DFT results

With r2SCAN meta-GGA, we obtain for Cd4OS3 (space group P-43m) a magnetization M of 0.00 μB per atom.

Calculations on Bi3 Cu1 Ti5 (space group P63/mcm) with r2SCAN+rVV10 yield a magnetization M of 0.00 μB per atom.

With r2SCAN meta-GGA, we obtain for Co1 Ni3 Si4 (space group Pm) a magnetization M of 0.00 μB per atom.

Calculations on Ni2As (space group Cmc21) with r2SCAN meta-GGA yield a magnetization M of 0.00 μB per atom.

Calculations on Ga6 O14 Sr5 (space group P21/c) with r2SCAN meta-GGA yield a magnetization M of 0.00 μB per atom.

Calculations on Ba3 Lu4 O9 (space group R32) with r2SCAN meta-GGA yield a magnetization M of 0.00 μB per atom.

Calculations on zinc-blende indium monophosphide with r2SCAN+rVV10 yield a magnetization M of 0.00 μB per atom.

Calculations on Cu1 S1 Sc1 Se1 (space group C2/m) with r2SCAN meta-GGA yield a magnetization M of 0.00 μB per atom.